{"formula": "reaction SnCl(NH2)2(g) + e⁻ → SnCl(NH2)(g) + NH2⁻(g)", "xc": "r²SCAN-D4//ωB97X-D3(BJ)", "remark": "not checked against measurements", "thermochemical threshold at 0 K [eV]": 0.70}
{"formula": "gas-phase dissociative electron attachment e⁻ + acnac → CH3NCCHC(O)CH3 + CH3⁻", "case": "parent molecule: the neutral radical of the 4-methylamino-3-penten-2-onato ligand", "xc": "PBE0-D3(BJ)//ωB97X-D3(BJ)", "remark": "not checked against measurements", "thermochemical threshold at 0 K [eV]": 1.76}
{"formula": "gas-phase dissociative ionization e⁻ + Fe(CO)4(CNMe) → Fe(CO)3(CNMe) + CO⁺ + 2 e⁻", "case": "CNMe: methyl isocyanide", "xc": "B2GP-PLYP-D3(BJ)//ωB97X-D3(BJ)", "remark": "this method's mean absolute error is over its lab check's limit; the double hybrid and the other functionals disagree; a ground state's spin is unsure; spin-contaminated", "thermochemical threshold at 0 K [eV]": 17.81}
{"formula": "reaction SnF4(C2H4)(g) + e⁻ → SnF4⁺(g) + C2H4(g) + 2e⁻", "xc": "B2GP-PLYP-D3(BJ)//ωB97X-D3(BJ)", "remark": "not checked against measurements", "thermochemical threshold at 0 K [eV]": 14.59}